Simulation summary

otherwise H-covered Si(001)-(2×1) with SB steps (nonrebonded), reaction Si2H6(g) → SiH3* + SiH3* (dissociative adsorption) at two neighbouring atoms of a step's edge (bare Si and bare Si), surface cell area 4.73 nm² by rev-vdW-DF2//r²SCAN+rVV10 (remark: r2SCAN+rVV10 missed its lab check on barriers; a spin crossing wasn't calculated; its electronic state is in doubt) -> Ea from the adsorbed state 0.53 eV, ETS relative to separated reactants 0.14 eV, reverse reaction barrier 2.57 eV, max(Ej − Ei) over all states i and later states j of the reaction path 0.53 eV
hydroxylated α-cristobalite SiO2(101) with 4.9 single silanols per nm², reaction O-H* + SiH4 → O-SiH3* + H2 (first ligand exchange), surface cell area 1.63 nm² by RPBE//r²SCAN+rVV10 (remark: r2SCAN+rVV10 missed its lab check on barriers) -> Ea from the adsorbed state 1.69 eV, ETS relative to separated reactants 1.81 eV, reverse barrier height with respect to the products in their adsorbed state 2.39 eV, energetic span of the reaction path, desorption included (largest rise from any state to a later one) 1.81 eV
2×1 reconstruction of the Si0.5Ge0.5 (100) surface terminated with one hydrogen per dimerized atom, reaction Si2H6 → SiH2(SiH3)* + H* (opening one of the surface's Si-Ge bonds), 1.22 nm² surface unit cell by HSE06-D3(BJ)//r²SCAN+rVV10 (remark: r2SCAN+rVV10 missed its lab check on barriers; one random arrangement of the alloy) -> activation barrier relative to the adsorbed state 2.08 eV, ETS relative to the separated reactants 1.53 eV
β-Si3N4(0001) surface terminated with 6.0 Si-H and 6.0 NH groups per nm², reaction Si-H* + aniline → Si-NHPh* + H2, 1.50 nm² surface unit cell by optB88-vdW//r²SCAN+rVV10 (remark: r2SCAN+rVV10 missed its lab check on barriers) -> activation barrier relative to the adsorbed state 2.39 eV, ETS relative to the separated reactants 1.64 eV
bare W(110), reaction Hf(MeCp)2Me(OMe) → C14H19HfO* + H* (by C-H scission; Hf(MeCp)2Me(OMe) = methoxo(methyl)bis(methylcyclopentadienyl)hafnium), 1.13 nm² cell by rev-vdW-DF2//r²SCAN+rVV10 (remark: r2SCAN+rVV10 missed its lab check on barriers; crowded by its periodic images; the adsorbed molecule has a nearly broken bond) -> activation barrier relative to the adsorbed state 0.17 eV
bare (110) face of molybdenum, reaction Et2S → C2H5S* + C2H5* (Et2S = diethyl sulfide), 1.12 nm² surface unit cell by rev-vdW-DF2//r²SCAN+rVV10 (remark: r2SCAN+rVV10 missed its lab check on barriers) -> activation barrier relative to the adsorbed state 0.76 eV, ETS relative to the separated reactants -1.37 eV